compound; space group; theory; remark; energy of formation [eV per atom]; measured
trigonal ZrHf2Sr3O9; P-3m1; PBEsol; -; -3.44; -
tetragonal ordered Hf0.375Ti0.625N; P4mm; PBE; -; -1.73; -
orthorhombic ZnCd2F6; Immm; rev-vdW-DF2; -; -2.26; -
orthorhombic Ga2Ag2TaSc; Pmc21; LDA; doubtful: it includes the strain energy of another functional's geometry; -0.24; -
Hf4Al2CN; P-3m1; r2SCAN; doubtful: it includes the strain energy of another functional's geometry; -1.01; -
monoclinic VTaAl2O8; P2; r2SCAN; -; -3.04; -
trigonal CrHfN2; P3m1; PBE; doubtful: it includes the strain energy of another functional's geometry; -0.76; -
hexagonal NiSe; P63/mmc; r2SCAN; -; -0.27; NiSe (phase not stated): formation enthalpy -74.9 kJ/mol, or -0.388 eV/atom (298 K)